Computed values

[transition-state theory on rev-vdW-DF2//r2SCAN+rVV10] model native oxide of Mo: a-MoO3, 4.1 OH nm⁻², reaction [C2H5O]* + Hf(NMe2)4 → NMe2* + [C2H5O]Hf(NMe2)3 (Hf(NMe2)4 = tetrakis(dimethylamido)hafnium) at a full inhibitor layer of ethanol (bound by EtOH + OH* → C2H5O* + H2O; 3.4 per nm²), less one molecule per cell,, 1.46 nm² cell, gas at 10 Pa (remark: not checked against measurements; a higher saddle may lie on the way; a structure isn't fully relaxed; from a constrained structure, not a true saddle; its electronic state is in doubt; one patch of a glass that a learned potential made; with estimated vibrations): log10 k_fwd (k_fwd in s⁻¹, adsorbed reactant) at 250 °C = 9.7
[transition-state theory on optB88-vdW//r2SCAN+rVV10] a-Al2O3 with an OH site density of 7.2 sites/nm², reaction [C5H5N]* + Mo(CO)6 → [C5H5N]Mo(CO)5* + CO at a full inhibitor layer of pyridine (bound by pyridine → pyridine*; 0.9 per nm²), 1.11 nm² cell, gas at 10 Pa (remark: not checked against measurements; from a constrained structure, not a true saddle; one patch of a glass that a learned potential made; the slab has a lower form; with estimated vibrations): log10 k_fwd (k_fwd in s⁻¹, adsorbed reactant) at 250 °C = -10.4
[transition-state theory on optB88-vdW//r2SCAN+rVV10] Ru(0001) (clean surface), reaction HfCp2Cl2 → Hf(C5H5)2Cl* + Cl* (HfCp2Cl2 = dichlorobis(cyclopentadienyl)hafnium) at a full inhibitor layer of (dimethylamino)trimethylsilane (bound by SiMe3(NMe2) → SiC5H14N* + ½ H2; 1.9 per nm²), 1.57 nm² cell, gas at 10 Pa (remark: not checked against measurements; an unconfirmed saddle; the inhibitors move aside, over an unknown barrier; with estimated vibrations): log10 k_fwd (k_fwd in s⁻¹, adsorbed reactant) at 250 °C = 4.9
[transition-state theory on rev-vdW-DF2//r2SCAN+rVV10] a-Si3N4 (F: 4.3 nm⁻², NH: 4.3 nm⁻²), reaction MoCl5 → MoCl4* + Cl* (opening one of the surface's Si-N bonds), 1.16 nm² cell, gas at 10 Pa (remark: this method missed its lab check on sticking probabilities; its edge-sharing tetrahedra may be unusually reactive; one patch of a glass that a learned potential made; the slab has a lower form; with estimated vibrations): log10 k_fwd (k_fwd in s⁻¹, adsorbed reactant) at 250 °C = 9.3
[transition-state theory on ωB97M-V//r2SCAN+rVV10] a-Ta2O5 with an OH site density of 4.7 sites/nm², reaction O-H* + Mo(NtBu)2(NMe2)2 → O-Mo(NtBu)(NHtBu)(NMe2)2* (Mo(NtBu)2(NMe2)2 = bis(tert-butylimido)bis(dimethylamido)molybdenum), 1.27 nm² cell, gas at 10 Pa (remark: r2SCAN+rVV10 missed its lab check on sticking probabilities; a lower, reacted state exists; crowded by its periodic images; one patch of a glass that a learned potential made; the slab has a lower form; with estimated vibrations): log10 k_fwd (k_fwd in s⁻¹, adsorbed reactant) at 250 °C = 4.4
[transition-state theory on HSE06-D3(BJ)//r2SCAN+rVV10] Co native oxide surface model: wurtzite CoO(0001), 5.7 OH/nm², all bridging, reaction MoCl5 → MoCl5* (between the inhibitors) at a full inhibitor layer of acetic acid (bound by AcOH + OH* → C2H3O2* + H2O; 5.7 per nm²), less one molecule per cell,, 1.40 nm² cell, gas at 10 Pa (remark: not checked against measurements; from a constrained structure, not a true saddle; its electronic state is in doubt; the top may be a constrained point on the way into the layer; with estimated vibrations): log10 k_fwd (k_fwd in s⁻¹, adsorbed reactant) at 400 °C = 9.2
[transition-state theory on optB88-vdW//r2SCAN+rVV10] bare Cu(111), reaction Hf(NMe2)4 → Hf(NMe2)3* + NMe2* (Hf(NMe2)4 = tetrakis(dimethylamido)hafnium) at a full inhibitor layer of HCOOH (bound by HCOOH → CHO2* + ½ H2; 6.7 per nm²), 1.48 nm² cell, gas at 10 Pa (remark: not checked against measurements; a lower path may exist; the inhibitors move aside, over an unknown barrier; with estimated vibrations): log10 k_fwd (k_fwd in s⁻¹, adsorbed reactant) at 250 °C = 5.7
[transition-state theory on ωB97M-V//r2SCAN+rVV10] OH- and H-passivated Si(100)-(2×1) with one of each on every dimer and the OH groups lined up on a single side of the row, reaction Si-H* + SiMe3(NMe2) → Si-SiMe3* + HNMe2 (SiMe3(NMe2) = (dimethylamino)trimethylsilane), 1.18 nm² cell, gas at 10 Pa (remark: r2SCAN+rVV10 missed its lab check on sticking probabilities; with estimated vibrations): log10 k_fwd (k_fwd in s⁻¹, adsorbed reactant) at 250 °C = -3.8
[transition-state theory on HSE06-D3(BJ)//r2SCAN+rVV10] O-Mo(NtBu)2(NMe2)* on amorphous SiO2 (4.1 OH nm⁻²) formed from (tBuN)2(NMe2)2Mo and O-H* by HNMe2 elimination, reaction Mo(NtBu)2(NMe2)* + H2 → MoH(NtBu)(NHtBu)(NMe2)*, 1.45 nm² cell, gas at 10 Pa (remark: not checked against measurements; one patch of a glass that a learned potential made; the slab has a lower form; with estimated vibrations): log10 k_fwd (k_fwd in s⁻¹, adsorbed reactant) at 250 °C = -3.7
[transition-state theory on rev-vdW-DF2//r2SCAN+rVV10] W(110) (clean surface), reaction Hf(NEtMe)4 → Hf(NEtMe)3* + NEtMe* (Hf(NEtMe)4 = tetrakis(ethylmethylamido)hafnium) at a full inhibitor layer of butylphosphonic acid (bound by BuPO3H2 → PC4H10O3* + ½ H2; 5.4 per nm²), 1.48 nm² cell, gas at 10 Pa (remark: not checked against measurements; a surface atom is drawn up, over an unknown barrier; from a constrained structure, not a true saddle; its electronic state is in doubt; the inhibitors move aside, over an unknown barrier; the top may be a constrained point on the way into the layer; with estimated vibrations): log10 k_fwd (k_fwd in s⁻¹, adsorbed reactant) at 250 °C = -80.3
[transition-state theory on ωB97M-V//r2SCAN+rVV10] amorphous HfO2 with 6.7 F per nm², reaction BuSH → SBu* + H* (by S-H scission; BuSH = butanethiol), 1.19 nm² cell, gas at 10 Pa (remark: r2SCAN+rVV10 missed its lab check on sticking probabilities; includes a rearrangement of the surface; one patch of a glass that a learned potential made; the slab has a lower form; with estimated vibrations): log10 k_fwd (k_fwd in s⁻¹, adsorbed reactant) at 250 °C = 3.2
[transition-state theory on optB88-vdW//r2SCAN+rVV10] Si0.5Ge0.5(100)-(2×1), with one H on each dimer atom, reaction Si-H* + SiHCl3 → Si-Cl* + SiH2Cl2, 1.22 nm² cell, gas at 10 Pa (remark: r2SCAN+rVV10 missed its lab check on sticking probabilities; one random arrangement of the alloy; with estimated vibrations): log10 k_fwd (k_fwd in s⁻¹, adsorbed reactant) at 250 °C = -2.0
[transition-state theory on rev-vdW-DF2//r2SCAN+rVV10] bare Mo(110), reaction Ru(EtCp)2 → C14H17Ru* + H* (by C-H scission; Ru(EtCp)2 = bis(ethylcyclopentadienyl)ruthenium) at a full inhibitor layer of butylphosphonic acid (bound by BuPO3H2 → PC4H10O3* + ½ H2; 5.9 per nm²), 1.54 nm² cell, gas at 10 Pa (remark: not checked against measurements; a surface atom is drawn up, over an unknown barrier; an inhibitor lifts off the surface, over an unknown barrier; from a constrained structure, not a true saddle; includes a rearrangement of the surface; its electronic state is in doubt; the inhibitors move aside, over an unknown barrier; with estimated vibrations): log10 k_fwd (k_fwd in s⁻¹, adsorbed reactant) at 250 °C = -73.1
[transition-state theory on optB88-vdW//r2SCAN+rVV10] bare Pt(111), reaction [C6H15O3Si]* + Hf(NMe2)4 → NMe2* + [C6H15O3Si]Hf(NMe2)3* (Hf(NMe2)4 = tetrakis(dimethylamido)hafnium) at a full inhibitor layer of trimethoxy(propyl)silane (bound by Si(nPr)(OMe)3 → SiC6H15O3* + ½ H2; 1.8 per nm²), 1.67 nm² cell, gas at 10 Pa (remark: not checked against measurements; an unconfirmed saddle; with estimated vibrations): log10 k_fwd (k_fwd in s⁻¹, adsorbed reactant) at 250 °C = 1.0
[transition-state theory on optB88-vdW//r2SCAN+rVV10] a-TiO2 with an OH site density of 4.1 sites/nm², reaction Mo(MeCp)(CO)2(NO) → Mo(CO)2(NO)* + MeCp* (Mo(MeCp)(CO)2(NO) = dicarbonyl(methylcyclopentadienyl)(nitrosyl)molybdenum), 1.46 nm² cell, gas at 10 Pa (remark: r2SCAN+rVV10 missed its lab check on sticking probabilities; a lower path may exist; one patch of a glass that a learned potential made; the saddle may be that of another motion; with estimated vibrations): log10 k_fwd (k_fwd in s⁻¹, adsorbed reactant) at 250 °C = -4.2